DFT results

r2SCAN meta-GGA run on BaCu₂BS₄ [I4̄2m] finished: ΔE_f = -0.87 eV/atom